First-principles data

[r²SCAN-D4/SMD//B3LYP-D4] the aqueous cleavage of the Si-N bond of Si(OSiH3)3-NHSiH3 (a cluster model of silicon oxynitride) by H2PO4⁻, 3 further explicit waters, etchant at 1 mol/L, associative path (remark: this method missed its lab check; the change with temperature is unreliable; ωB97M-V's Si-N barriers are far below those from measured etch rates): log10 k (Eyring, per bond, k in s⁻¹, 80 °C, 1 M etchant) = 2.9, log10 k (Eyring, per bond, k in s⁻¹, 160 °C, 1 M etchant) = 2.6
[DLPNO-CCSD(T)/CBS//B3LYP-D4 plus ωB97M-V/SMD solvation] Ge-H bond cleavage in GeH2(SiH3)-H (SiGe cluster model) by aqueous NH2O⁻, associative pathway, 3 additional explicit waters, etchant concentration 1 mol/L (remark: this method missed its lab check; the change with temperature is unreliable; ωB97M-V's barriers for Ge and SiGe are far above those from measured etch rates): log10 k (Eyring, per bond, k in s⁻¹, 80 °C, 1 M etchant) = -8.8
[LC-ωPBE-D3(BJ)/SMD//B3LYP-D4] the aqueous cleavage of the Si-O bond of Si(OH)3-OSi(OH)3 (a cluster model of SiO2) by HF, 6 further explicit waters, etchant at 1 mol/L, associative path (remark: this method missed its lab check; the change with temperature is unreliable): log10 k (Eyring, per bond, k in s⁻¹, 80 °C, 1 M etchant) = 3.3
[ωB97M-V/C-PCM//B3LYP-D4] Si(GeH3)3-H cluster modelling SiGe, with its Si-H bond oxidized by H2O2 + NH3 in aqueous solution, 3 additional explicit water molecules, 1 M preassociated etchant, stepwise oxidation (remark: this method missed its lab check; the change with temperature is unreliable; probably too high, as this functional overestimates saddles with a long O-O bond): lg(k/s⁻¹) per bond from Eyring theory at 80 °C and c(preassociated etchant) = 1 mol/L = -7.2
[r²SCAN-D4/SMD//B3LYP-D4] neutral Si–N hydrolysis of Si(OH)3-NHSiH3 (Si3N4 cluster model) in water, no additional explicit H2O molecules, 1 mol/L etchant, direct route without an adduct (remark: this method missed its lab check; the change with temperature is unreliable; ωB97M-V's Si-N barriers are far below those from measured etch rates): log10 of the pseudo-first-order Eyring rate constant per bond in s⁻¹ at 80 °C in pure water = -5.7, log10 of the pseudo-first-order Eyring rate constant per bond in s⁻¹ at 160 °C in pure water = -3.0
[ωB97M-V/C-PCM//B3LYP-D4] aqueous-phase oxidation of the silicon–germanium bond in SiH(GeH3)2-GeH3 (a model cluster for SiGe) using H2O2 as the oxidant along with HCl, 3 additional explicit water molecules, 1 M preassociated etchant, single-step oxidation (remark: this method missed its lab check; the change with temperature is unreliable; ωB97M-V's barriers for Ge and SiGe are far above those from measured etch rates): lg(k/s⁻¹) per bond from Eyring theory at 80 °C and c(preassociated etchant) = 1 mol/L = -11.0
[ωB97M-V/C-PCM//B3LYP-D4] wet-chemical oxidation of silicon by an aqueous HCl/H2O2 mixture as modeled at the Si-Si bond of the SiF3-SiH3 cluster, 3 additional explicit water molecules, 1 M preassociated etchant, stepwise oxidation (remark: this method missed its lab check; the change with temperature is unreliable): lg(k/s⁻¹) per bond from Eyring theory at 80 °C and c(preassociated etchant) = 1 mol/L = 0.6
[r²SCAN-D4/SMD//B3LYP-D4] the aqueous cleavage of the Si-C bond of SiH-CH2 at a corner of the cage Si4(CH2)6, whose other corners bear H (a cluster model of SiC) by OH⁻, 3 further explicit waters, etchant at 1 mol/L, direct path with no adduct (remark: this method missed its lab check; the change with temperature is unreliable): log10 k (Eyring, per bond, k in s⁻¹, 80 °C, 1 M etchant) = -8.3